bare W(100), one impact of a neutral 25 eV He atom, incident along the normal, on a line that passes 1.63 Å from W at the top and 1.06 Å from W 1.5 Å below the top, slab at 0 K, at the moment of the greatest force on the projectile; r²SCAN molecular dynamics (remark: one trajectory, not a mean); F_net on the projectile 83.5 eV/Å; nearest-neighbour projectile–W separation dNN 1.04 Å; projectile kinetic energy Ek 1.49 eV